First-principles data

| Compound | System | Method | Remark | Initial-state Si 2p core-level binding-energy shift relative to the perfect crystal, averaged over 3 atoms 2.9 Å from the defect center [eV] | Initial-state Si 2p core-level binding-energy shift relative to the perfect crystal, averaged over 3 atoms 3.2 Å from the defect center [eV] | Initial-state Si 2p core-level binding-energy shift relative to the perfect crystal, averaged over 2 atoms 4.0 Å from the defect center [eV] | Initial-state Si 2p core-level binding-energy shift relative to the perfect crystal, averaged over 3 atoms 4.7 Å from the defect center [eV] | Initial-state Si 2p core-level binding-energy shift relative to the perfect crystal, averaged over 3 atoms 5.0 Å from the defect center [eV] |
|---|---|---|---|---|---|---|---|---|
| Si (silicon) | Zn–In defect pair (ZnSi–InSi), q = -1 | DFT-r2SCAN | such values missed their lab check; one k-point can split like atoms by about 0.3 eV; the frozen core may make Si's shifts 10 to 20% too large | -0.78 | -0.54 | -0.36 | -0.22 | -0.13 |